Calculated properties

- Cs₂BaZnCdS₄ [Cm, No. 8]: DFT (r2SCAN) effective mass of electrons 0.32 m_e
- YSc₂InN₄ [Imma, No. 74]: DFT (r2SCAN) effective mass of electrons 0.33 m_e
- Ga2BP3 [P3m1]: TM effective mass of electrons 0.38 m_e
- Tl₅BiTe₄ [C2/m, No. 12]: DFT (r2SCAN) effective mass of electrons 0.20 m_e
- Bi₂STeI₂ [Pm, No. 6], nanosheet, layer number N = 1: DFT-LDA effective mass of electrons 0.23 m_e
- NaAlPb₂O₆ [R3, No. 146]: DFT-LDA effective mass of electrons 0.29 m_e
- RbKN6 [I422]: DFT (PBEsol) effective mass of electrons 1.17 m_e
- MoW3Os2Te8 [P1]: mBEEF effective mass of electrons 0.73 m_e